| Formula | Symmetry | System | Theory | Remark | ¹⁴N A-tensor eigenvalue of smallest magnitude [MHz] | Principal component of A(¹⁴N) with the second-largest magnitude [MHz] | Largest-magnitude principal component of the nitrogen-14 hyperfine interaction [MHz] | Core spin-polarisation contribution to the ¹⁴N Fermi contact term [MHz] |
|---|---|---|---|---|---|---|---|---|
| wurtzite AlN | P63mc | Hf on Al's site next to a vacancy of Al, charge +1, spin 3/2, about Cs symmetry, nucleus: N with 3 Al at 1.89 to 1.94 Å, 3.54 Å from the atom with the most spin | HSE06 | the ground state is unsure | -2.47 | -2.53 | 34.1 | -12.2 |